[LDA (VWN)] NbSiC2 (R3m): density of states within about 0.2 eV of the Fermi energy = 0.457 states/eV per atom, mean Fermi velocity ⟨vF⟩ = 3.434 10⁵ m/s
[rVV10] PbGeSe2 (P4mm): E_form = -0.22 eV/atom
[DFT (LDA)] ordered Bi2S1.5Te1.5 (Cm), +1.6% (100) biaxial strain: conduction-band effective mass = 0.37 m_e
[WC] FePtPdNi (Pmmm), -1% strain applied along the [010] axis: density of states within about 0.2 eV of the Fermi energy = 0.859 states/eV per atom, mean Fermi velocity ⟨vF⟩ = 3.201 10⁵ m/s, spin polarization around the Fermi energy = -53.15 %, largest atomic spin magnetic moment = 3.138 Bohr magnetons
[PET-OMat-S (machine-learned potential)] ScAl2 (Fd-3m), in the unit cell of YAl2: Voigt–Reuss–Hill shear modulus = 49.07 GPa, VRH Young's modulus = 114.8 GPa, elastic tensor component C11 = 128.2 GPa, elastic tensor component C12 = 22.64 GPa, elastic tensor component C44 = 46.75 GPa
[PBE+D3(BJ)] SiSSe (P3m1), in the unit cell of GeSSe: conduction-band effective mass = 0.37 m_e
[optB88-vdW] TaWCrC (P-3m1), -2.4% uniaxial strain along [0001]: theoretical E_gap = 0.00 eV
[r²SCAN+D3(BJ)] ordered Ga0.5Al0.5As (Cm): conduction-band effective mass = 0.14 m_e